Computed values

Cd1 Ni1 Se2 (11-20) in R3m, rhombohedral, 8.2 Å film by GGA-PBEsol → density of states within about 0.2 eV of the Fermi energy 0.779 states/eV per atom, electron spin polarization in an energy window around E$_F$ 10.90 %, maximum atom-resolved spin moment 0.310 μ_B
Se4 Sn1 Zr1 in P2/m, monoclinic, sheet, 2 layers by GGA-PBE → density of states within about 0.2 eV of the Fermi energy 0.241 states/eV per atom
Ir1 O4 V1 (1 0 0) in Cmmm, orthorhombic, 6.3 Å film by RPBE → density of states within about 0.2 eV of the Fermi energy 0.819 states/eV per atom
In4 O3 Te3 in Cm, monoclinic by GGA-PBEsol → density of states within about 0.2 eV of the Fermi energy 0.030 states/eV per atom
VCoCuAl in P4mm, (110) surface, 5.9 Å film by GGA-PBE → density of states within about 0.2 eV of the Fermi energy 0.915 states/eV per atom, maximum atom-resolved spin moment 0.000 μ_B
AgSe in F-43m, (110) surface, 6.2 Å film by GGA-PBE → density of states within about 0.2 eV of the Fermi energy 1.355 states/eV per atom
Mo2 Nb1 Ta1 (1 1 0) in Fm-3m, cubic, 9.0 Å film by GGA-PBE → density of states within about 0.2 eV of the Fermi energy 0.924 states/eV per atom
WGeSi in Cmcm, (010) surface, 12.1 Å film by GGA-PBE → density of states within about 0.2 eV of the Fermi energy 0.519 states/eV per atom
ScNb2VB4 in Amm2 by r²SCAN → density of states within about 0.2 eV of the Fermi energy 0.440 states/eV per atom
As1 Nb1 S4 in Cm, monoclinic, sheet, 1 layer by PBE+D3(BJ) (remark: doubtful) → density of states within about 0.2 eV of the Fermi energy 0.128 states/eV per atom
Hg1 Na1, (001) film, about 8 Å thick by r²SCAN → density of states within about 0.2 eV of the Fermi energy 0.441 states/eV per atom
C3 Ge1 Si4 (0 1 0) in Cm, monoclinic, 4.8 Å film by revPBE → density of states within about 0.2 eV of the Fermi energy 0.329 states/eV per atom